{"formula": "RuCl(CO)2 adsorbed on Ru/Si-terminated CsCl-type RuSi(110)", "xc": "rev-vdW-DF2", "closest Ru(ads)–Si(surf) contact [Å]": 2.30, "minimum Ru-Ru bond length between adsorbate and surface [Å]": 2.80, "closest C(ads)–Ru(surf) contact [Å]": 2.10, "closest Cl(ads)–Ru(surf) contact [Å]": 2.48, "maximum Ru-C bond length within the adsorbate [Å]": 2.00, "maximum C-O bond length within the adsorbate [Å]": 1.18}